DFT results

## m-ZrO2, Sn atom occupying a Zr lattice site, 1 in 8
HSE06 results
lattice constant a: 5.148 Å
lattice constant b: 5.162 Å
lattice constant c: 5.357 Å
mean distance from the doped site to its 7 nearest neighbours: 2.158 Å
change in volume per atom: 0.128 %

## Mg4NiAu2 intermetallic in R-3m, (10-10) facet, 3.9 Å film
HSEsol results
work function: 3.61 eV

## MoPd4 in R-3m, neutral Pd-on-Mo antisite, 35-atom cell, Pd-rich
r2SCAN results
formation energy: -0.64 eV

## Sc4BiTe2Se in I4/mmm
SCAN results
remark: doubtful: it includes the strain energy of another functional's geometry
formation energy: -1.22 eV per atom

## RbAuS2O8 in P-1, neutral vacancy on the O sublattice (site 1 of 4), 36-atom cell
TASK results
remark: doubtful
calculated widest gap near the Fermi level: 4.096 eV

## MoCoPt14 in P4/mmm, neutral Pt vacancy (site 4 of 5), 32-atom cell
r2SCAN results
mean outward shift of the defect site's first shell of neighbours: -0.075 Å
largest shift of a host atom: 0.089 Å

## AsSe2 in C2/m, P substituting for Se (site 3 of 4), 1 in 24
rVV10 results
substitution energy: 0.59 eV

## MgPtIn intermetallic in F-43m
r2SCAN+SOC results
density of states within about 0.2 eV of the Fermi level: 0.434 states/eV per atom
mean Fermi velocity: 8.939 10⁵ m/s